Calculated properties

PtHg2Li3O6 [C2/m, No. 12]
functional: r2SCAN meta-GGA
magnitude of the Pt spin magnetic moment with spin-orbit coupling: 0.16 μB

CuBiAgF6 [C2/c, No. 15]
functional: r2SCAN meta-GGA
CBM effective mass: 19.00 m0

Y8Ge3AsS4 [R-3m, No. 166]
functional: r2SCAN meta-GGA
density of states at the Fermi energy: 0.16 per eV per atom

Ga3AgLa3Ge2 [P-62m, No. 189]
functional: r2SCAN meta-GGA
main component V_zz of the EFG tensor at La: 6.37 ×10²¹ V/m²
EFG asymmetry parameter η at the La site: 0.31
magnitude of the La quadrupole coupling constant: 31.7 MHz
highest pure quadrupole resonance frequency of lanthanum: 6.73 MHz
main component V_zz of the EFG tensor at Ag: -4.88 ×10²¹ V/m²
EFG asymmetry parameter η at the Ag site: 0.00